Calculated properties

According to DFT-r2SCAN, HfO2 (hafnium oxide) (space group Pca2_1, #29) (polar o-phase (b < c < a setting), uniaxial tensile stress along [100], lateral stresses relaxed) has a tensile modulus at low strain of 338 GPa.

According to r²SCAN on r²SCAN+rVV10 geometries, the reaction Si-O + HF → Si-F + H-O of one molecule with one Si-O bond in Y2Si2O7 (amorphous) (single typical site: bond length 1.64 Å, Si under attack with 4 O neighbors, departing O with 2 Si neighbors and a bond angle of 134°) (remark: not checked against measurements; a learned potential made the glass; other bonds change too; the search is unsure in glasses with a metal) has a reactant complex energy with respect to the isolated molecule and the empty glass of 1.06 eV.

According to RPBE on rescaled r²SCAN geometries, C trapped at a vacancy of B in TiB2 (space group P6/mmm) (remark: not checked against measurements) has a log10 of the vacancy concentration per host atom required to trap 50% of the C at 100 °C of -102.4, a log10 of the vacancy concentration per host atom required to trap 50% of the C at 400 °C of -56.5 and a log10 of the vacancy concentration per host atom required to trap 50% of the C at 800 °C of -35.2.

At the r²SCAN molecular dynamics level, one impact of a neutral 25 eV Ar atom on Si(110), with one H on each top Si atom (incident along the normal, on a line that passes 1.30 Å from H 1.2 Å above the top and 1.31 Å from Si at the top, slab at 0 K, depths below the host's highest atom, negative above it) (remark: one trajectory, not a mean) shows a depth z of the projectile 1.2 fs into the simulation of -3.89 Å, a depth z of the projectile 7.1 fs into the simulation of -3.24 Å, a depth z of the projectile 13.1 fs into the simulation of -2.59 Å, a depth z of the projectile 19.2 fs into the simulation of -1.94 Å, a depth z of the projectile 25.9 fs into the simulation of -1.28 Å and a depth z of the projectile 34.1 fs into the simulation of -0.59 Å.

According to PBEsol on HSE06 geometries, Te on As's site next to a vacancy of Ga in zinc-blende GaAs (space group F-43m) (charge -1, spin 1/2, about Cs symmetry, nucleus: As with 3 Ga at 2.42 to 2.45 Å, 3.68 Å from the atom with the most spin, mean of 2 alike) (remark: sensitive to the k-mesh) has an arsenic-75 quadrupolar coupling constant CQ of -49.4 MHz and a local spin population from Voronoi analysis of 0.049 electrons.

According to harmonic transition-state theory on optB88-vdW//rev-vdW-DF2, the dissociation of adsorbed Al(CH3CH(CH2)CH3)2Cl into adsorbed Al(CH3CH(CH2)CH3)2 and adsorbed Cl on Al-terminated D0₂₃-ZrAl3(110) (remark: the same calculation in rev-vdW-DF2 missed its lab check on barriers) has a log10 kf(200 °C) in s⁻¹ of 11.5, a log10 kf(300 °C) in s⁻¹ of 11.7, a log10 kf(400 °C) in s⁻¹ of 11.9, a log₁₀(k_−1/s⁻¹), reverse step, per site with θ = 1 for each reacting adsorbate, T = 300 °C of 10.4 and a log10 of the reactive uptake coefficient per gas-surface collision at T = 300 °C of 0.0.

At the DFT-HSE06 level, interstitial H in the SiO2/Si(111) interface region (interface 2, 9.0 Å deep in Si, 2 bonded Si neighbours when charged +1, 1 when charged -1) (remark: one site in one model) shows a minimum bond length at the H atom (H–Si bond), charge state 0 of 1.615 Å and a maximum Hirshfeld spin moment on a single atom (Si), charge state 0 of 0.21 μB.

At the r²SCAN+rVV10 level, the band of the O-H stretch of weakly hydrogen-bonded OH bonded to Si (one mode per cell) at the reacting site before the step O-H* + O-Ru(EtCp)* → (O)2Ru* + EtCpH (earlier: Ru(EtCp)(dmpd) binds at O-H and loses dmpd as Hdmpd; dmpd = 2,4-dimethylpentadienyl) on a-SiO2 terminated by OH at an areal density of 4.1 nm⁻² (1.5 nm² supercell) (remark: not checked against measurements; one small patch, and a learned potential made the glass) shows a surface-normal component of the infrared intensity per cell of 1.1 km/mol.

At the PBEsol on r²SCAN geometries level, La diffusion by exchange with a vacancy in Pd2Si (palladium silicide) (space group P-62m, #189) (on the Pd sublattice, in a pair with one Pd vacancy) (remark: not checked against measurements; the whole cell distorts, so it may depend on the cell's size; activation energies built on it missed their lab check) shows an Em in the (001) plane of 1.57 eV, an upper bound on the 3D migration barrier of 2.70 eV and a highest saddle-point energy for solute jumps, relative to the most stable solute–vacancy pair of 1.39 eV.

At the r²SCAN on HSE06 geometries level, B on Al's site next to Sc on Al's site in wurtzite AlN (space group P63mc) (charge -1, spin 1/2, about C1 symmetry, nucleus: N with 1 B at 1.55 Å, 2 Al at 1.91 to 1.93 Å and 1 Sc at 2.11 Å, 2.11 Å from the atom with the most spin) shows a ¹⁴N nuclear quadrupole coupling constant of -1.66 MHz and a local spin population from Voronoi analysis of 0.055 electrons.

At the RPBE//rev-vdW-DF2 level, the reaction Ni(CH2CHCH2)2* → Ni(CH2CHCH2)* + CH2CHCH2* on the Al/Ni termination of NiAl(110) precovered by CH2CHCH2 at 2.1 per nm² (0.94 nm² surface supercell) shows an energy of the activated complex relative to the reactant in the gas phase of 1.37 eV and a coverage-induced shift of the transition-state energy from its clean-surface value, both relative to the gas phase of 0.88 eV.

At the DFT-r2SCAN level, N at an interstitial site (N_i) in ordered Hf0.5Zr0.5O2 (space group Pc, #7) (total spin moment of 1 μB in the +4 charge state and 0 μB in the +3 charge state, with a metastable structure in the +3 charge state) (remark: one charge is never the lowest (negative U); one charge would lose its carrier to a band; from an extrapolated curve; such barriers missed their lab check, and real ones can be far lower) shows a ΔEb for e⁻ capture (Marcus), initial charge state +4 of 1.53 eV.

According to DFT-PBEsol, the band of the Si-O stretch of OH bonded to Si (mixed with the bend of OH bonded to Si; motion of the slab's own bonds; 9 modes per cell) at the reacting site after the step O-H* + HfCl4 → O-HfCl3* + HCl on OH-terminated 4H-SiC(0001) (one OH per surface Si atom) (1.0 nm² supercell) (remark: an idealized termination; the product may have lower forms) has an intensity-weighted average harmonic wavenumber of 872 cm⁻¹.

At the harmonic transition-state theory on r²SCAN+rVV10//rev-vdW-DF2 level, the SiH2N(CH3)2–H bond-breaking step SiH3N(CH3)2* → SiH2N(CH3)2* + H* on Si-terminated t-MoSi2(112) with 1.8 C6H6 nm⁻² preadsorbed (1.65 nm² surface supercell) (remark: the same calculation in rev-vdW-DF2 missed its lab check on clean surfaces' barriers; the barrier may be too high, as the path starts above the reactants' lowest state; any barrier to entering the layer is left out; may be too fast, as any rise to the separated fragments isn't counted) shows a decadic logarithm of the reactive sticking coefficient at 300 °C in the absence of blocking by the layer of -3.9.

According to DD-PBE0 on HSE06 geometries, the complex formed by Y substituting for Al and Zn substituting for Al (Y_Al–Zn_Al) in sapphire (alumina) (charge 0, spin 1/2, about C1 symmetry, nucleus: Y with 8 O at 2.07 to 3.04 Å, part of the defect, 4.19 Å from the atom with the most spin) has a local spin population from Voronoi analysis of 0.006 electrons.

According to DFT-HSE06, a Si dangling bond (backed by three C) with N in place of the Si near the interface of nitrided SiO2 on the polar faces of 4H-SiC (nitrided SiO2/4H-SiC interface 1 (Si face, (0001)), 0.7 Å into the 4H-SiC) (remark: one site in one model) has a net spin magnetic moment in charge state -2 of 0.00 μB, a minimum bond length at the N atom (N–C bond), charge state -2 of 1.527 Å and an atomic charge of N in the intrinsic atomic orbital basis, charge state -2 of -0.60 e.

At the DFT-HSE06 level, a regular Si-O bond near the interface of HfO2/nitrided SiO2 on Si(001) (1.4 Å into the amorphous SiO2 from interface 2, the first interface of SiO2 with HfO2, total charge 0, reaction: Si-O + H2O → Si-OH + H-O) (remark: one path at one site in one model; not checked against measurements) shows a barrier height for the reverse reaction of 0.41 eV.

According to LAK on r²SCAN geometries, an O atom (bonded to 2 In and 2 Ga at 1.93 to 2.21 Å) in amorphous In-Ga oxide (In:Ga = 1:2) (defect-free, quenched sample 8) (remark: such values missed their lab check; a learned potential made the glass) has a ¹⁷O quadrupole coupling constant (C_Q) of 1.19 MHz.

At the DFT-r2SCAN level, an unsupported (110) film with a thickness of 0.57 nm, made of CuAl2 (copper dialuminide) (space group I4/mcm, #140) (atomic layers: 5, termination: Al on both faces, as-cut spacing to next Al layer: 1.35 Å, temperature: 300 K, transport direction: [001]) (remark: not checked against measurements) shows a ratio of electrical conductivity to that of the bulk for a common constant relaxation time of 0.425.

At the r²SCAN+rVV10//rev-vdW-DF2 level, the reaction Hf(CH3O)(MeCp)2(CH3)* → Hf(CH3O)(MeCp)2* + CH3* on Hf/N-terminated HfN(100) (remark: this method puts whole depositions too far uphill) shows a reaction energy for separately adsorbed reactants and products of -0.28 eV.

According to r²SCAN+rVV10, a Mo atom (bonded to 2 O and 2 Cl, and to Ge of the surface) of intact adsorbed MoO2Cl2 on bare Si0.5Ge0.5(100) in the p(2×2) buckled-dimer reconstruction (surface coverage 0.82 nm⁻²) (remark: one random arrangement of the alloy; at best metastable, as a reacted form is lower) has a smallest bond length d(Mo–O) of 1.66 Å, a maximum Mo–O bond length of 1.84 Å, a smallest bond length d(Mo–Cl) of 2.29 Å, a maximum Mo–Cl bond length of 2.56 Å, a length of the Mo-Ge bond to the substrate of 2.73 Å and a Δz above the uppermost heavy atom of the adsorbate-free surface of 1.9 Å.

At the binary-encounter-Bethe (BEB) theory on Hartree-Fock orbitals with an ωB97M-V threshold level, gaseous Nb(O)HEt2 (name: diethylhydridooxoniobium) (remark: not checked against measurements) shows a maximum total ionisation cross section by electron impact of 17.0 Å² and a position of the maximum in the electron ionisation cross-section of 76 eV.

At the r²SCAN+rVV10 level, S adsorbed on clean Nb(110), coverage 1.1 nm⁻² (surface unit cell of 0.92 nm²) (remark: from a provisional projection) shows an average S–Nb ICOHP of added S bonded to 4 Nb of -2.72 eV and an ICOBI_avg (S–Nb) for added S with 4 S–Nb bonds of 0.47.

At the DFT-r2SCAN level, heavily tellurium-doped 4H-SiC (P6_3mc) with 0.781% carbon-site substitution (3.8×10²⁰ cm⁻³) (periodic array of neutral dopants, site beside 4 Si (hexagonal), at the undoped r2SCAN lattice, site symmetry m) (remark: not checked against measurements; another form is close in energy, and other methods may prefer it) shows an average Te nearest-neighbor distance of 2.384 Å, a shortest Te nearest-neighbor distance of 2.344 Å, a longest first-neighbour distance around the tellurium atom of 2.494 Å, a displacement Δr of Te relative to the host lattice site of 0.16 Å, a mean bond distance between the atom to be replaced and its first neighbours in the perfect host crystal of 1.886 Å and a mean linear strain ε_lin if the fixed-cell constraint were released of 0.275 %.